Computed values

Task: estimate the r2SCAN+rVV10 result for intermetallic Sr3PdSn3Bi2 (P-62m).
Answer: interband imaginary permittivity ε″ at 0.5 eV 51, interband imaginary permittivity ε″ at 0.75 eV 28, interband imaginary permittivity ε″ at 1 eV 18, interband imaginary permittivity ε″ at 1.25 eV 14, interband imaginary permittivity ε″ at 1.5 eV 15 and interband imaginary permittivity ε″ at 2 eV 14

Task: estimate the r²SCAN result for Na2MnRh2Se6 (sodium manganese rhodium selenide) (C2/m).
Answer: magnetic moment 0.00 μB per atom

Q: What does r²SCAN give for C7H6O4S (P2_1/c)?
A: The r2SCAN E_g w/o SOC is 3.10 eV.

Q: What does r²SCAN give for intermetallic Y3Al4 (Immm)?
A: The magnetic polarization J is 0.071 T and the spin polarization at E_F is 22 %.